We ran r2SCAN on the calcium yttrium tin nitride CaY2SnN (P4/mmm) and found that its single-crystal elastic constant C11 is 182 GPa, its single-crystal elastic constant C12 is 47.8 GPa, its single-crystal elastic constant C13 is 39.4 GPa, its single-crystal elastic constant C33 is 143 GPa, its single-crystal elastic constant C44 is 61.2 GPa and its single-crystal elastic constant C66 is 66.6 GPa.
We ran r2SCAN+U on Na2CuV2O4F6·2H2O (P2_1/c) and found that its saturation magnetisation μ_0M_s is 0.053 T.
We ran r2SCAN on intermetallic NbPd (P4/mmm) and found that its E_f is -0.30 eV per atom.
When LiB2AsO6 (R-3) is calculated with r2SCAN shifted to the HSE06 gap, the threshold energy for direct absorption of 1 per micrometer is 5.94 eV, the computed excess of the optical onset over the energy gap is 0.22 eV, the threshold energy for direct absorption of 10 per micrometer is 6.81 eV, the direct absorption coefficient at 589 nm is 0.00 per μm and the ideal solar cell efficiency η (thickness L = 0.5 μm, direct absorption) is 0.0 %.
We ran r2SCAN on Ba7Ru4O15Cl2 (R-3m) and found that its width of the hyperbolic frequency range is 0.30 eV and its interband ε_2 averaged over 800–2500 nm is 1.8.
We ran r2SCAN+rVV10 on the thallium neptunium hafnium sulfide Tl2Np2HfS6 (C2/m) and found that its n(Hf 5d) per atom summed over filled states is 2.6, its n(S 3p) per atom summed over filled states is 4.6 and its S 3p-band center vs. VBM (occupied states) is -3.21 eV.
We ran HSE06 on ordered Rb0.4Na0.6I (C2/m) and found that its computed energy gap is 4.57 eV.
We ran r2SCAN on intermetallic Sr4PtAg (P4/mmm) and found that its R at λ = 450 nm is 63 %, its R at λ = 550 nm is 80 %, its R at λ = 633 nm is 73 % and its R at λ = 650 nm is 71 %.
We ran r2SCAN on Na2SrGeS4 (R3c) and found that its average Bader volume per Na atom is 9.5 Å^3, its average Bader volume per Sr atom is 19.5 Å^3, its average Bader volume per Ge atom is 12.4 Å^3 and its average Bader volume per S atom is 33.9 Å^3.
When the thallium silver telluride TlAgTe3 (C2/c) is calculated with r2SCAN+rVV10 shifted to the HSE06 gap, the computed excess of the optical onset over the energy gap is 0.32 eV, the threshold energy for direct absorption of 10 per micrometer is 1.37 eV, the direct absorption coefficient at 589 nm is 54 per μm and the ideal solar cell efficiency η (thickness L = 0.5 μm, direct absorption) is 22.2 %.
We ran r2SCAN on intermetallic Ba2Au4In3Sn (P-4m2) and found that its bare intraband plasma frequency ħω_p is 4.19 eV, its minimum unscreened plasma energy over polarizations is 2.63 eV, its lowest-energy plasmon is 10.12 eV, its LSPR quality factor −ε′/ε″ (λ = 633 nm) is 0.78, its solar-weighted absorptance of an optically thick sample is 34 % and its luminous transmittance of a 10 nm thick film is 30 %.
When LiTl(IO3)4 (P-1) is calculated with r2SCAN+rVV10, the m_e* at 18° from [1−10] is 0.90 m₀, the m_e* at 17° from [11−1] is 1.4 m₀ and the m_e* at 6° from [111] is 3.3 m₀.